Calculated properties

When As at an interstitial site in elemental silicon (Si) (charge 0, spin 1/2, about Cs symmetry, nucleus: Si with 4 Si at 2.31 to 2.38 Å, 2.83 Å from the atom with the most spin, mean of 2 alike) is calculated with PBEsol on HSE06 geometries, the Voronoi spin population of the atom is 0.031 electrons.
When Ti at an interstitial site in 4H-carborundum (#186) (4H polytype, charge 0, spin 1, about Cs symmetry, nucleus: Si with 4 C at 1.87 to 1.98 Å and 1 Ti at 2.40 Å, 2.4 Å from the atom with the most spin) is calculated with PBEsol on HSE06 geometries (remark: the ground state is unsure), the Voronoi spin population of the atom is 0.047 electrons.